{"compound": "gaseous Fe(tfac)3", "system": "tfac: trifluoroacetylacetonato", "method": "PBE0-D3(BJ)", "remark": "a ground state's spin is unsure", "r_min(Fe–O), centre to ligand [Å]": 2.005, "longest iron-oxygen distance from centre to ligand [Å]": 2.029, "IAO atomic charge at the Fe centre [e]": 1.85, "atoms-in-molecules (AIM) charge of the central Fe atom [e]": 2.00}
{"compound": "gaseous Fe(OAc)2⁻", "system": "quartet, rearranged, anion of: bis(acetato)iron", "method": "ωB97X-D3(BJ)", "shortest Fe–O interatomic distance [Å]": 1.895}
{"compound": "gaseous Fe(mmp)2", "system": "mmp: 1-methoxy-2-methyl-2-propoxo", "method": "PBE0-D3(BJ)", "r_min(Fe–O), centre to ligand [Å]": 1.854, "longest iron-oxygen distance from centre to ligand [Å]": 2.197, "IAO atomic charge at the Fe centre [e]": 1.27, "atoms-in-molecules (AIM) charge of the central Fe atom [e]": 1.37}
{"compound": "gaseous Fe(dmap)3", "system": "dmap: 1-dimethylamino-2-propoxo", "method": "PBE0-D3(BJ)", "r_min(Fe–O), centre to ligand [Å]": 1.831, "longest iron-oxygen distance from centre to ligand [Å]": 1.880, "r_min(Fe–N), centre to ligand [Å]": 2.238, "longest iron-nitrogen distance from centre to ligand [Å]": 3.712, "IAO atomic charge at the Fe centre [e]": 1.71, "atoms-in-molecules (AIM) charge of the central Fe atom [e]": 1.81}